With r²SCAN+rVV10, we obtain for NbIn$_{7}$Sb$_{8}$ in F$\bar{4}$3m, No. 216 a largest site-resolved magnetic moment of 1.29 μ_B, a spontaneous magnetization of 0.00 T and a ferromagnetic stabilization energy relative to the lowest competing magnetic order of -19 meV per magnetic atom.